DFT results

Compound & Space group & Case & Method & E$_{surf}$ [J/m^2] \\
\hline
TaZrSi & Pnma & (112) face & DFT (r2SCAN) & 2.45 \\
Rh$_3$HfB & Pm-3m & (100) face & r2SCAN+rVV10 & 2.58 \\
Al2SiS & I-42d & (211) surface & DFT (r2SCAN) & 0.90 \\
Ge11SiN16 & Pm & (20-1) surface & DFT (r2SCAN) & 1.67 \\